According to r2SCAN+rVV10, TiSi2(001) [Fddd] deposited on tetragonal CsN3(110) has a shortest distance across the interface of 2.05 Å and a dipole-induced potential shift at the interface of 2.73 eV.